DFT results

[HSE06 on r²SCAN geometries] amorphous InGaZnO4 (a-InGaZnO4), O atom (bonded to 1 In, 1 Ga and 2 Zn; 3.81 Å from the defect) at interstitial H (charge -1; as a hydroxyl; nearest metals Zn at 2.5 Å, Ga at 2.6 Å, Ga at 2.6 Å, Zn at 2.7 Å and In at 3.0 Å) (remark: such values missed their lab check; a learned potential made the glass; it may ionize in a larger cell; metals trap two of the electrons, and in HSE06 such forms are almost never as stable as charge +1; includes a lasting rearrangement of the glass): ¹⁷O quadrupole coupling constant (C_Q) = 2.79 MHz